First-principles data

A defect pair of a N substitutional on O and a Ta substitutional on Hf in monoclinic hafnium oxide (space group No. 14) (charge +1, spin 1/2, on the O site with 3 Hf at a mean 2.08 Å, about C1 symmetry, nucleus: O with 1 Ta at 1.94 Å and 2 Hf at 2.14 to 2.22 Å, 2.66 Å from the atom with the most spin) was studied in HSE06 (remark: this charge is never the stable one), where its Fermi contact hyperfine coupling a_iso of ¹⁷O equals -14.9 MHz, its axial component of the ¹⁷O hyperfine tensor, (A∥ − A_iso)/2 equals -10.1 MHz, its ¹⁷O quadrupole coupling constant equals -1.51 MHz, its quadrupole asymmetry parameter equals 0.59, its atomic spin population (Voronoi partitioning) equals 0.059 electrons and its s contribution to the site's PAW-sphere spin magnetisation equals 0.002 electrons.
A defect pair of an Al substitutional on Zr and a Ti substitutional on Hf in HZO (space group No. 7) (polar orthorhombic phase, Hf and Zr in alternate (001) planes, charge -2, spin 1/2, about C1 symmetry, nucleus: O with 1 Ti at 2.02 Å and 2 Zr at 2.03 to 2.15 Å, 2.02 Å from the atom with the most spin) was studied in HSE06, where its Fermi contact hyperfine coupling a_iso of ¹⁷O equals 3.59 MHz, its axial component of the ¹⁷O hyperfine tensor, (A∥ − A_iso)/2 equals -0.91 MHz, its ¹⁷O quadrupole coupling constant equals 1.64 MHz, its quadrupole asymmetry parameter equals 0.62, its atomic spin population (Voronoi partitioning) equals 0.003 electrons and its s contribution to the site's PAW-sphere spin magnetisation equals -0.001 electrons.